[transition-state theory on optB88-vdW//r²SCAN+rVV10] bare W(110) surface, reaction MoF6 → MoF5* + F* at a full inhibitor layer of acetic acid (bound by AcOH → C2H3O2* + ½ H2; 7.4 per nm²), less one molecule per cell,, in-plane cell area 1.48 nm², pressure of the gas 10 Pa (remark: not checked against measurements; a product has no bond to the surface, and might desorb; each molecule is taken to wait as the bound ion; with estimated vibrations): log10 of the reverse rate constant in s⁻¹ at 400 °C = 1.5